Computed values

When a Ga atom (neighbours O at 1.85, 1.86, 1.86 and 1.87 Å; nearest metal Ga at 3.09 Å; 2.93 Å from the defect) at interstitial H (charge 0; as H on metal; nearest metals Zn at 1.7 Å, Zn at 1.8 Å, Ga at 2.9 Å, Ga at 3.0 Å and In at 3.1 Å) in amorphous In-Ga-Zn oxide (In:Ga:Zn = 1:4:1) is calculated with LAK on r²SCAN geometries (remark: a learned potential made the glass; the structure isn't a minimum in HSE06; the isotropic part lacks core polarization; this form is never the stable one in HSE06), the ⁶⁹Ga isotropic hyperfine coupling constant is -32.4 MHz, the smallest-magnitude principal value of the ⁶⁹Ga hyperfine tensor is -31.2 MHz, the ⁶⁹Ga HFC tensor principal value of intermediate magnitude is -32.2 MHz and the largest-magnitude principal value of the ⁶⁹Ga hyperfine tensor is -33.9 MHz.
When a Ga atom (neighbours O at 1.82, 1.85, 1.89 and 1.96 Å; nearest metal Zn at 2.87 Å; 1.78 Å from the defect) at an O vacancy (charge +1; the missing O was bonded to 3 Ga; nearest metals Ga at 1.6 Å, Ga at 1.8 Å, Ga at 1.9 Å, Ga at 3.3 Å and Zn at 3.5 Å) in amorphous Ga-Zn mixed oxide with a molar Ga-to-Zn ratio of 2:1 is calculated with r²SCAN (remark: not checked against measurements; a learned potential made the glass; it may ionize in a larger cell; this method's Ga and In couplings were 30 to 70% too small in two measured radicals; the isotropic part lacks core polarization; this form is never the stable one in HSE06), the ⁶⁹Ga isotropic hyperfine coupling constant is 169 MHz, the smallest-magnitude principal value of the ⁶⁹Ga hyperfine tensor is 165 MHz, the ⁶⁹Ga HFC tensor principal value of intermediate magnitude is 166 MHz and the largest-magnitude principal value of the ⁶⁹Ga hyperfine tensor is 176 MHz.
When a Ga atom (neighbours O at 1.89, 1.90, 1.94, 1.95 and 1.95 Å; nearest metal Ga at 2.89 Å; 4.93 Å from the defect) at an O vacancy (charge +1; the missing O was bonded to 3 Ga; nearest metals Ga at 1.8 Å, Ga at 1.9 Å, Ga at 2.2 Å, Ga at 3.4 Å and Ga at 3.5 Å) in Ga2O3 with an amorphous structure is calculated with HSE06 on r²SCAN geometries (remark: not checked against measurements; a learned potential made the glass; this method's Ga and In couplings were 30 to 70% too small in two measured radicals; the isotropic part lacks core polarization; this form is never the stable one in HSE06), the ⁶⁹Ga isotropic hyperfine coupling constant is 43.2 MHz, the smallest-magnitude principal value of the ⁶⁹Ga hyperfine tensor is 41.0 MHz, the ⁶⁹Ga HFC tensor principal value of intermediate magnitude is 41.2 MHz and the largest-magnitude principal value of the ⁶⁹Ga hyperfine tensor is 47.4 MHz.
We ran HSE06 on r²SCAN geometries on a Ga atom (neighbours O at 1.85, 1.90, 1.91, 1.98 and 2.13 Å; nearest metal Ga at 2.91 Å; 5.05 Å from the defect) at an O vacancy holding one H (charge 0; as H on metal; the missing O was bonded to 1 In and 3 Ga; nearest metals Ga at 1.9 Å, Ga at 2.1 Å, In at 2.3 Å, Ga at 2.3 Å and In at 3.5 Å) in amorphous In-Ga mixed oxide with a molar In-to-Ga ratio of 1:5 (remark: not checked against measurements; a learned potential made the glass; it may ionize in a larger cell; this method's Ga and In couplings were 30 to 70% too small in two measured radicals; the isotropic part lacks core polarization; this form is never the stable one in HSE06) and found that its ⁶⁹Ga isotropic hyperfine coupling constant is 124 MHz, its smallest-magnitude principal value of the ⁶⁹Ga hyperfine tensor is 119 MHz, its ⁶⁹Ga HFC tensor principal value of intermediate magnitude is 119 MHz and its largest-magnitude principal value of the ⁶⁹Ga hyperfine tensor is 132 MHz.
When a Ga atom (neighbours O at 1.87, 1.91 and 1.92 Å; nearest metal Zn at 2.99 Å; 1.64 Å from the defect) with the most spin in its sphere at an O vacancy (charge +1; the missing O was bonded to 2 Ga and 1 Zn; nearest metals Ga at 1.6 Å, Zn at 2.6 Å, Ga at 2.7 Å, Ga at 2.9 Å and Ga at 3.1 Å) in amorphous indium gallium zinc oxide with an atomic ratio of In:Ga:Zn = 1:2:1 is calculated with r²SCAN (remark: not checked against measurements; a learned potential made the glass; this method's Ga and In couplings were 30 to 70% too small in two measured radicals; the isotropic part lacks core polarization; this form is never the stable one in HSE06), the ⁶⁹Ga isotropic hyperfine coupling constant is 3134 MHz, the smallest-magnitude principal value of the ⁶⁹Ga hyperfine tensor is 3062 MHz, the ⁶⁹Ga HFC tensor principal value of intermediate magnitude is 3063 MHz and the largest-magnitude principal value of the ⁶⁹Ga hyperfine tensor is 3278 MHz.
When a Ga atom (neighbours O at 1.82, 1.85, 1.86 and 1.93 Å; nearest metal Zn at 2.88 Å; 4.16 Å from the defect) at an O vacancy (charge +1; the missing O was bonded to 2 In and 1 Ga; nearest metals Ga at 1.9 Å, In at 2.1 Å, In at 3.0 Å, Ga at 3.7 Å and Ga at 3.7 Å) in InGaZnO4 with an amorphous structure is calculated with LAK on r²SCAN geometries (remark: not checked against measurements; a learned potential made the glass; it may ionize in a larger cell; the isotropic part lacks core polarization; this form is never the stable one in HSE06), the ⁶⁹Ga isotropic hyperfine coupling constant is 146 MHz, the smallest-magnitude principal value of the ⁶⁹Ga hyperfine tensor is 141 MHz, the ⁶⁹Ga HFC tensor principal value of intermediate magnitude is 142 MHz and the largest-magnitude principal value of the ⁶⁹Ga hyperfine tensor is 155 MHz.
When a Ga atom (neighbours O at 1.82, 1.86, 1.86 and 1.91 Å; nearest metal Zn at 2.82 Å; 2.09 Å from the defect) at an O vacancy (charge +1; the missing O was bonded to 2 Ga and 1 Zn; nearest metals Ga at 1.6 Å, Zn at 1.8 Å, Ga at 2.1 Å, Zn at 3.4 Å and Zn at 3.4 Å) in amorphous Ga-Zn oxide (Ga:Zn = 1:5) is calculated with LAK on r²SCAN geometries (remark: not checked against measurements; a learned potential made the glass; the isotropic part lacks core polarization; this form is never the stable one in HSE06), the ⁶⁹Ga isotropic hyperfine coupling constant is -32.0 MHz, the smallest-magnitude principal value of the ⁶⁹Ga hyperfine tensor is -31.3 MHz, the ⁶⁹Ga HFC tensor principal value of intermediate magnitude is -31.9 MHz and the largest-magnitude principal value of the ⁶⁹Ga hyperfine tensor is -32.8 MHz.
We ran LAK on r²SCAN geometries on a Ga atom (neighbours O at 1.83, 1.87 and 1.89 Å; nearest metal Ga at 2.63 Å; 1.85 Å from the defect) with the most spin in its sphere at an O vacancy holding one H (charge 0; as H on metal; the missing O was bonded to 3 Ga; nearest metals Ga at 1.7 Å, Ga at 1.9 Å, Ga at 2.1 Å, Ga at 3.4 Å and Ga at 3.5 Å) in amorphous Ga-Zn oxide (Ga:Zn = 5:1) (remark: not checked against measurements; a learned potential made the glass; it may ionize in a larger cell; the isotropic part lacks core polarization; this form is never the stable one in HSE06) and found that its ⁶⁹Ga isotropic hyperfine coupling constant is 1695 MHz, its smallest-magnitude principal value of the ⁶⁹Ga hyperfine tensor is 1642 MHz, its ⁶⁹Ga HFC tensor principal value of intermediate magnitude is 1643 MHz and its largest-magnitude principal value of the ⁶⁹Ga hyperfine tensor is 1799 MHz.
We ran r²SCAN on a Ga atom (neighbours O at 1.79, 1.80 and 1.89 Å; nearest metal Ga at 2.91 Å; 1.62 Å from the defect) at an O vacancy (charge +1; the missing O was bonded to 2 Ga and 1 Zn; nearest metals Ga at 1.6 Å, Ga at 1.9 Å, Zn at 2.1 Å, Zn at 3.8 Å and Ga at 3.8 Å) in amorphous indium gallium zinc oxide with an atomic ratio of In:Ga:Zn = 1:3:2 (remark: not checked against measurements; a learned potential made the glass; this method's Ga and In couplings were 30 to 70% too small in two measured radicals; the isotropic part lacks core polarization; this form is never the stable one in HSE06) and found that its ⁶⁹Ga isotropic hyperfine coupling constant is 596 MHz, its smallest-magnitude principal value of the ⁶⁹Ga hyperfine tensor is 549 MHz, its ⁶⁹Ga HFC tensor principal value of intermediate magnitude is 554 MHz and its largest-magnitude principal value of the ⁶⁹Ga hyperfine tensor is 683 MHz.
When a Ga atom (neighbours O at 1.88, 1.90 and 1.90 Å; H at 2.13 Å; nearest metal Zn at 2.72 Å; 1.7 Å from the defect) with the most spin in its sphere at an O vacancy holding one H (charge 0; as H on metal; the missing O was bonded to 1 Ga and 2 Zn; nearest metals Ga at 1.7 Å, Zn at 1.8 Å, Zn at 2.2 Å, Zn at 2.6 Å and Ga at 3.2 Å) in amorphous indium gallium zinc oxide with an atomic ratio of In:Ga:Zn = 1:3:6 is calculated with r²SCAN (remark: not checked against measurements; a learned potential made the glass; this method's Ga and In couplings were 30 to 70% too small in two measured radicals; the isotropic part lacks core polarization; this form is never the stable one in HSE06), the ⁶⁹Ga isotropic hyperfine coupling constant is 2286 MHz, the smallest-magnitude principal value of the ⁶⁹Ga hyperfine tensor is 2221 MHz, the ⁶⁹Ga HFC tensor principal value of intermediate magnitude is 2223 MHz and the largest-magnitude principal value of the ⁶⁹Ga hyperfine tensor is 2415 MHz.
When a Ga atom (neighbours O at 1.80, 1.84, 1.84 and 1.85 Å; nearest metal Zn at 2.79 Å; 3.42 Å from the defect) at an O vacancy holding one H (charge 0; as H on metal; the missing O was bonded to 1 Ga and 3 Zn; nearest metals Zn at 1.7 Å, Zn at 2.0 Å, Ga at 2.2 Å, Zn at 2.7 Å and Ga at 3.3 Å) in amorphous Ga-Zn mixed oxide with a molar Ga-to-Zn ratio of 1:1 is calculated with LAK on r²SCAN geometries (remark: not checked against measurements; a learned potential made the glass; the isotropic part lacks core polarization; this form is never the stable one in HSE06), the ⁶⁹Ga isotropic hyperfine coupling constant is -38.8 MHz, the smallest-magnitude principal value of the ⁶⁹Ga hyperfine tensor is -37.8 MHz, the ⁶⁹Ga HFC tensor principal value of intermediate magnitude is -38.3 MHz and the largest-magnitude principal value of the ⁶⁹Ga hyperfine tensor is -40.3 MHz.
We ran r²SCAN on a Ga atom (neighbours O at 1.83, 1.84 and 1.89 Å; nearest metal Ga at 3.02 Å; 1.77 Å from the defect) with the most spin in its sphere at an O vacancy (charge +1; the missing O was bonded to 3 Ga; nearest metals Ga at 1.8 Å, Ga at 2.5 Å, Ga at 2.7 Å, In at 3.0 Å and Ga at 3.3 Å) in amorphous In-Ga oxide (In:Ga = 1:1) (remark: not checked against measurements; a learned potential made the glass; it may ionize in a larger cell; this method's Ga and In couplings were 30 to 70% too small in two measured radicals; the isotropic part lacks core polarization; this form is never the stable one in HSE06) and found that its ⁶⁹Ga isotropic hyperfine coupling constant is 2186 MHz, its smallest-magnitude principal value of the ⁶⁹Ga hyperfine tensor is 2123 MHz, its ⁶⁹Ga HFC tensor principal value of intermediate magnitude is 2124 MHz and its largest-magnitude principal value of the ⁶⁹Ga hyperfine tensor is 2311 MHz.
We ran r²SCAN on a Ga atom (neighbours O at 1.86, 1.89, 2.00, 2.03, 2.08 and 2.24 Å; nearest metal Ga at 2.77 Å; 4.28 Å from the defect) at interstitial H (charge 0; as H on metal; nearest metals Ga at 2.0 Å, Ga at 2.7 Å, Ga at 2.8 Å, Ga at 3.0 Å and Ga at 3.1 Å) in amorphous In-Ga mixed oxide with a molar In-to-Ga ratio of 1:2 (remark: a learned potential made the glass; this method's Ga and In couplings were 30 to 70% too small in two measured radicals; the isotropic part lacks core polarization; this form is never the stable one in HSE06) and found that its ⁶⁹Ga isotropic hyperfine coupling constant is 17.6 MHz, its smallest-magnitude principal value of the ⁶⁹Ga hyperfine tensor is 16.6 MHz, its ⁶⁹Ga HFC tensor principal value of intermediate magnitude is 16.7 MHz and its largest-magnitude principal value of the ⁶⁹Ga hyperfine tensor is 19.5 MHz.
We ran HSE06 on r²SCAN geometries on a Ga atom (neighbours O at 1.83, 1.84 and 1.97 Å; H at 1.61 Å; nearest metal Zn at 2.93 Å; 1.61 Å from the defect) at an O vacancy holding one H (charge 0; as H on metal; the missing O was bonded to 1 In, 1 Ga and 2 Zn; nearest metals Ga at 1.8 Å, Zn at 2.3 Å, In at 2.5 Å, Zn at 2.5 Å and Ga at 3.4 Å) in amorphous indium gallium zinc oxide with an atomic ratio of In:Ga:Zn = 1:1:2 (remark: not checked against measurements; a learned potential made the glass; this method's Ga and In couplings were 30 to 70% too small in two measured radicals; the isotropic part lacks core polarization; this form is never the stable one in HSE06) and found that its ⁶⁹Ga isotropic hyperfine coupling constant is 352 MHz, its smallest-magnitude principal value of the ⁶⁹Ga hyperfine tensor is 335 MHz, its ⁶⁹Ga HFC tensor principal value of intermediate magnitude is 336 MHz and its largest-magnitude principal value of the ⁶⁹Ga hyperfine tensor is 385 MHz.